Simulation summary

## 4H-carborundum, vacancy–S complex (V_Si–S_C), hk configuration, C(h) and Si(k) sites, total magnetic moment 2 μ_B for q = 0 and 1 μ_B for q = -1
HISS results
remark: the spin is unsure; from an extrapolated curve; such barriers missed their lab check, and real ones can be far lower
classical electron trapping barrier from configuration-coordinate potential energy curves, defect charge 0 before capture: 0.58 eV
ΔEb for hole capture, q = -1 (classical, from potential energy curves along the configuration coordinate): 1.98 eV

## BN (F-43m), Ti on B's site, net spin 1 μB at charge 0 and 2 μB at charge -1
DD-r2SCAN results
remark: such barriers missed their lab check, and real ones can be far lower
classical electron trapping barrier from configuration-coordinate potential energy curves, defect charge 0 before capture: 0.10 eV
activation barrier for capture of an electron at charge 0, Marcus model: 0.10 eV

## cadmium(II) telluride, vacancy on the Te sublattice, net spin moment: 1 μB for charge +1, 0 μB for charge 0
HSE results
remark: one charge is never the lowest (negative U); one vibration describes it poorly; such barriers missed their lab check, and real ones can be far lower
classical electron trapping barrier from configuration-coordinate potential energy curves, defect charge +1 before capture: 0.05 eV
activation barrier for capture of an electron at charge +1, Marcus model: 0.00 eV
ΔEb for hole capture, q = 0 (classical, from potential energy curves along the configuration coordinate): 0.00 eV
activation barrier for capture of a hole at charge 0, Marcus model: 0.02 eV

## rutile stannic oxide, substitutional Ca on the Sn site, net spin moment: 3 μB for charge +1, 2 μB for charge 0
DD-r2SCAN results
remark: the spin is unsure; from an extrapolated curve; such barriers missed their lab check, and real ones can be far lower
classical electron trapping barrier from configuration-coordinate potential energy curves, defect charge +1 before capture: 0.54 eV
activation barrier for capture of an electron at charge +1, Marcus model: 0.65 eV
ΔEb for hole capture, q = 0 (classical, from potential energy curves along the configuration coordinate): 0.01 eV
activation barrier for capture of a hole at charge 0, Marcus model: 0.02 eV